Relaxed structures from a DFT study of S on Si's site in SiGe (F-43m); an ordered alloy

They can include metastable forms, forms that only their symmetry keeps from distorting, and reference structures, such as a clean host or a free molecule. Many lattices were held, and may come from another functional. Learned potentials proposed many of the starting structures, and made any amorphous part.

A supercell with the defect (108 Ge, 1 S and 107 Si atoms, charge +1, net moment 1 μB), relaxed in HSE06:
216
Lattice="-0.0001 0 -16.6403 16.6402 0 0.0001 0 -16.6402 0" pbc="T T T"
Ge 16.575 -16.575 -16.575
Ge 13.87 -13.87 -16.634
Ge 5.544 -5.545 -16.633
Ge 2.838 -2.838 -16.576
Si 6.935 -15.251 -15.251
Si 12.478 -15.255 -15.255
Si 4.162 -12.479 -15.252
Si 9.707 -12.48 -15.254
Si 15.254 -12.479 -15.255
Si 1.387 -9.707 -15.254
Si 6.933 -9.707 -15.254
Si 12.48 -9.707 -15.254
Si 4.159 -6.935 -15.255
Si 9.707 -6.934 -15.254
Si 15.251 -6.935 -15.251
Si 6.935 -4.159 -15.255
Si 12.479 -4.162 -15.251
Si 9.707 -1.387 -15.254
Si 1.41 -15.249 -15.249
Si 1.363 -4.165 -15.248
Si 4.165 -1.363 -15.248
Si 15.248 -1.41 -15.249
Ge 13.87 -16.634 -13.87
Ge 5.547 -13.867 -13.867
Ge 11.093 -13.866 -13.866
Ge 16.634 -13.87 -13.87
Ge 2.773 -11.093 -13.868
Ge 8.32 -11.093 -13.867
Ge 13.866 -11.093 -13.866
Ge 0 -8.321 -13.867
Ge 5.548 -8.32 -13.867
Ge 11.093 -8.32 -13.867
Ge 2.78 -5.544 -13.87
Ge 8.32 -5.548 -13.867
Ge 13.867 -5.547 -13.867
Ge 0.001 -2.772 -13.859
Ge 5.544 -2.78 -13.87
Ge 11.093 -2.773 -13.868
Ge 2.772 -0.001 -13.859
Ge 8.321 0 -13.867
Si 4.162 -15.251 -12.479
Si 9.707 -15.254 -12.48
Si 15.255 -15.255 -12.479
Si 1.388 -12.481 -12.481
Si 6.934 -12.48 -12.48
Si 12.48 -12.48 -12.48
Si 4.16 -9.707 -12.48
Si 9.707 -9.707 -12.48
Si 15.254 -9.707 -12.48
Si 1.385 -6.932 -12.481
Si 6.933 -6.933 -12.481
Si 12.48 -6.934 -12.48
Si 4.159 -4.159 -12.478
Si 9.707 -4.16 -12.48
Si 15.251 -4.162 -12.479
Si 1.387 -1.387 -12.477
Si 6.932 -1.385 -12.481
Si 12.481 -1.389 -12.481
Ge 2.773 -13.867 -11.093
Ge 8.32 -13.867 -11.093
Ge 13.866 -13.866 -11.093
Ge -0.001 -11.094 -11.094
Ge 5.547 -11.093 -11.093
Ge 11.093 -11.093 -11.093
Ge 2.773 -8.319 -11.094
Ge 8.32 -8.32 -11.094
Ge 13.867 -8.32 -11.093
Ge 0 -5.547 -11.092
Ge 5.548 -5.548 -11.093
Ge 11.093 -5.547 -11.093
Ge 2.773 -2.773 -11.092
Ge 8.319 -2.773 -11.094
Ge 13.867 -2.773 -11.093
Ge 0 0 -11.093
Ge 5.546 0 -11.092
Ge 11.094 0 -11.094
Si 1.387 -15.254 -9.707
Si 6.933 -15.254 -9.707
Si 12.48 -15.254 -9.707
Si 4.16 -12.48 -9.707
Si 9.707 -12.48 -9.707
Si 15.254 -12.48 -9.707
Si 1.386 -9.707 -9.707
Si 6.934 -9.707 -9.707
Si 12.48 -9.707 -9.707
Si 4.16 -6.933 -9.707
Si 9.707 -6.934 -9.707
Si 15.254 -6.934 -9.707
Si 1.387 -4.16 -9.707
Si 6.933 -4.16 -9.707
Si 12.48 -4.16 -9.707
Si 4.16 -1.387 -9.707
Si 9.707 -1.387 -9.707
Si 15.254 -1.387 -9.707
Ge 0 -13.867 -8.321
Ge 5.548 -13.867 -8.32
Ge 11.093 -13.867 -8.32
Ge 2.773 -11.094 -8.319
Ge 8.32 -11.094 -8.32
Ge 13.867 -11.093 -8.32
Ge -0.001 -8.319 -8.319
Ge 5.546 -8.32 -8.32
Ge 11.094 -8.32 -8.32
Ge 2.773 -5.547 -8.321
Ge 8.32 -5.546 -8.32
Ge 13.866 -5.548 -8.32
Ge 0 -2.774 -8.321
Ge 5.546 -2.773 -8.321
Ge 11.094 -2.773 -8.319
Ge 2.774 0 -8.321
Ge 8.319 0 -8.319
Ge 13.867 0 -8.321
Si 4.159 -15.255 -6.935
Si 9.707 -15.254 -6.933
Si 15.251 -15.251 -6.935
Si 1.385 -12.481 -6.932
Si 6.933 -12.48 -6.933
Si 12.48 -12.48 -6.934
Si 4.16 -9.707 -6.933
Si 9.707 -9.707 -6.934
Si 15.254 -9.707 -6.933
Si 1.388 -6.932 -6.932
Si 6.934 -6.934 -6.934
Si 12.48 -6.933 -6.933
Si 4.162 -4.162 -6.935
Si 9.707 -4.16 -6.933
Si 15.255 -4.159 -6.935
Si 1.387 -1.387 -6.937
Si 6.932 -1.388 -6.932
Si 12.481 -1.385 -6.932
Ge 2.773 -2.773 -5.556
Ge 0.001 -0.001 -5.555
Ge 5.544 -16.633 -5.545
Ge 2.78 -13.87 -5.544
Ge 8.32 -13.867 -5.548
Ge 13.867 -13.867 -5.547
Ge 0 -11.092 -5.547
Ge 5.548 -11.093 -5.548
Ge 11.093 -11.093 -5.547
Ge 2.773 -8.321 -5.547
Ge 8.32 -8.32 -5.546
Ge 13.866 -8.32 -5.548
Ge 5.547 -5.547 -5.547
Ge 11.093 -5.548 -5.548
Ge 16.633 -5.545 -5.544
Ge 8.321 -2.773 -5.546
Ge 13.87 -2.78 -5.544
Ge 11.092 0 -5.547
Si 6.935 -15.255 -4.159
Si 12.479 -15.251 -4.162
Si 1.363 -15.248 -4.165
Si 4.159 -12.478 -4.159
Si 9.707 -12.48 -4.16
Si 15.251 -12.479 -4.162
Si 1.387 -9.707 -4.16
Si 6.933 -9.707 -4.16
Si 12.48 -9.707 -4.16
Si 4.162 -6.935 -4.162
Si 9.707 -6.933 -4.16
Si 15.255 -6.935 -4.159
Si 1.41 -4.165 -4.165
Si 6.935 -4.162 -4.162
Si 12.478 -4.159 -4.159
Si 4.165 -1.41 -4.165
Si 9.707 -1.387 -4.16
Si 15.248 -1.363 -4.165
Ge 2.838 -16.576 -2.838
Ge 0.001 -13.858 -2.772
Ge 5.544 -13.87 -2.78
Ge 11.093 -13.867 -2.773
Ge 2.773 -11.092 -2.773
Ge 8.319 -11.094 -2.773
Ge 13.867 -11.093 -2.773
Ge 0 -8.321 -2.774
Ge 5.547 -8.321 -2.773
Ge 11.094 -8.319 -2.773
Ge 2.773 -5.556 -2.773
Ge 8.321 -5.547 -2.773
Ge 13.87 -5.544 -2.78
Ge 5.556 -2.773 -2.773
Ge 11.092 -2.773 -2.773
Ge 16.576 -2.838 -2.838
Ge 8.321 0 -2.774
Ge 13.858 -0.001 -2.772
Si 9.707 -15.254 -1.387
Si 4.165 -15.248 -1.363
Si 15.249 -15.249 -1.41
Si 1.387 -12.476 -1.387
Si 6.932 -12.481 -1.385
Si 12.481 -12.481 -1.388
Si 4.16 -9.707 -1.387
Si 9.707 -9.707 -1.386
Si 15.254 -9.707 -1.387
Si 1.387 -6.937 -1.387
Si 6.932 -6.932 -1.388
Si 12.481 -6.932 -1.385
Si 4.165 -4.165 -1.41
Si 9.707 -4.16 -1.387
Si 15.248 -4.165 -1.363
S 1.387 -1.387 -1.387
Si 6.937 -1.387 -1.387
Si 12.476 -1.387 -1.387
Ge 2.772 -13.858 -0.001
Ge 8.321 -13.867 0
Ge 0 -11.093 0
Ge 5.547 -11.092 0
Ge 11.094 -11.094 0.001
Ge 2.774 -8.321 0
Ge 8.319 -8.319 0
Ge 13.867 -8.321 0
Ge 0.001 -5.555 -0.001
Ge 11.092 -5.547 0
Ge 8.321 -2.774 0
Ge 13.858 -2.772 -0.001
Ge 5.555 -0.001 -0.001
Ge 11.093 0 0
